- SrCaSn2O6 (space group Pmma), Pmma order with 67% unlike pairs: r²SCAN+D3(BJ) electron band mass 0.36 m_0
- tetragonal InNbO4 (space group P-4m2, No. 115), at 2 GPa: DFT-LDA (remark: doubtful) electron band mass 0.67 m_0
- cubic Pb2TiSnO6 (space group Fm-3m, No. 225): LDA (VWN) electron band mass 0.28 m_0
- orthorhombic MgCd2S3 (space group Imm2, No. 44), on the lattice of MgCd2Se3: DFT (PBEsol) electron band mass 0.15 m_0